DFT results

With optB86b-vdW, we obtain for a two-dimensional crystal of InSbSe3 (lattice parameters set to BiSbSe3 values) (remark: doubtful) a valence band maximum below the vacuum level of 6.1 eV.
With r²SCAN+rVV10, we obtain for a sheet of W2TiS5Se (remark: doubtful) a valence band maximum below the vacuum level of 6.1 eV.
Calculations on a two-dimensional crystal of ScSnSbSe4 with PBEsol (remark: doubtful) yield a valence band maximum below the vacuum level of 4.9 eV.
Calculations on a two-dimensional crystal of MoSe2 with HSE06 yield a valence band maximum below the vacuum level of 5.7 eV.
With HSE06, we obtain for a two-dimensional crystal of MoSSe (+3.6% uniaxial strain along the shortest lattice vector) (remark: doubtful) a valence band maximum below the vacuum level of 5.7 eV.
Calculations on a two-dimensional crystal of InSe (biaxial in-plane strain ε = -2%) with PBE yield a valence band maximum below the vacuum level of 6.0 eV.
With HSE06@PBE, we obtain for a sheet of Sb2S3 (+4.8% uniaxial strain along a shortest lattice vector, other dimensions held) a valence band maximum below the vacuum level of 6.1 eV.
With HSE06, we obtain for a two-dimensional crystal of WMo2S6 (biaxial in-plane strain ε = +3.6%) a valence band maximum below the vacuum level of 6.1 eV.
Calculations on a two-dimensional crystal of PbTiBr6 (+3.2% uniaxial strain along the shortest lattice vector) with LDA yield a valence band maximum below the vacuum level of 6.8 eV.
Calculations on a two-dimensional crystal of HfSnSeS3 with PBE yield a valence band maximum below the vacuum level of 6.4 eV.
With r2SCAN, we obtain for a two-dimensional crystal of Al5InTe3Se3 (biaxial in-plane strain ε = +1%) (remark: doubtful) a valence band maximum below the vacuum level of 5.5 eV.
Calculations on a sheet of WS2 (+3.2% uniaxial strain in its plane, at right angles to a shortest lattice vector) with PBEsol yield a valence band maximum below the vacuum level of 5.7 eV.
Calculations on a two-dimensional crystal of ordered Mo0.25W0.75Se2 with LAK yield a valence band maximum below the vacuum level of 5.3 eV.
Calculations on a two-dimensional crystal of CaHgCl4 with PBE+D3(BJ) yield a valence band maximum below the vacuum level of 7.8 eV.
Calculations on a two-dimensional crystal of MoTe2 with HSE06 yield a valence band maximum below the vacuum level of 5.2 eV.
With PBEsol, we obtain for a sheet of GeInSbTe4 (on the lattice of GeBiSbTe4) (remark: doubtful) a valence band maximum below the vacuum level of 5.0 eV.
With HSE06, we obtain for a sheet of GeSnS4 a valence band maximum below the vacuum level of 7.1 eV.
With PBE, we obtain for a two-dimensional crystal of ordered MoSe1.5Te0.5 (remark: doubtful) a valence band maximum below the vacuum level of 5.0 eV.
Calculations on a two-dimensional crystal of GeBi2Te4 with HSE03 (remark: doubtful) yield a valence band maximum below the vacuum level of 4.7 eV.
With PBE+D3, we obtain for a two-dimensional crystal of Sn3S4Se2 (-0.75% in-plane uniaxial strain perpendicular to the shortest lattice vector) a valence band maximum below the vacuum level of 6.2 eV.
Calculations on a two-dimensional crystal of SnSSe with LDA yield a valence band maximum below the vacuum level of 6.3 eV.
Calculations on a sheet of WSSe (+0.75% biaxial strain in its plane) with PBEsol (remark: doubtful) yield a valence band maximum below the vacuum level of 5.8 eV.
With HSE06@PBE, we obtain for a two-dimensional crystal of ordered GaTe0.5Se0.5 (-1% uniaxial strain along the shortest lattice vector) (remark: doubtful) a valence band maximum below the vacuum level of 5.8 eV.
Calculations on a two-dimensional crystal of HfZrS2Se2 with HSE06@PBE (remark: doubtful) yield a valence band maximum below the vacuum level of 6.3 eV.
Calculations on a two-dimensional crystal of SnGeSeTe with HSE06@PBE (remark: doubtful) yield a valence band maximum below the vacuum level of 4.0 eV.
Calculations on a two-dimensional crystal of ordered W0.5Mo0.5Te2 (biaxial in-plane strain ε = +0.8%) with PBE yield a valence band maximum below the vacuum level of 4.8 eV.
With PBE, we obtain for a two-dimensional crystal of CrCl3 a valence band maximum below the vacuum level of 6.7 eV.
Calculations on a two-dimensional crystal of ordered InTe0.5Se0.5 with r2SCAN (remark: doubtful) yield a valence band maximum below the vacuum level of 5.7 eV.
Calculations on a sheet of GeSb2S4 with rev-vdW-DF2 (remark: doubtful) yield a valence band maximum below the vacuum level of 6.2 eV.
With PBEsol, we obtain for a two-dimensional crystal of Bi2Te3 (biaxial in-plane strain ε = +1%) a valence band maximum below the vacuum level of 5.5 eV.
With PW91, we obtain for a two-dimensional crystal of NiBi2S2Te2 (remark: doubtful) a valence band maximum below the vacuum level of 4.7 eV.
With LDA, we obtain for a sheet of GeSe (+0.75% uniaxial strain along a shortest lattice vector) a valence band maximum below the vacuum level of 4.5 eV.